First-principles data

the product complex of the gas-phase ligand exchange HfI4 + Ga(CH3)3 → Hf(CH3)I3 + Ga(CH3)2I, singlet / ωB97X-D3(BJ) / gallium–iodine distance for the bond that the reaction forms: 2.67 Å / MBO of the Ga–I bond that forms in the reaction: 0.54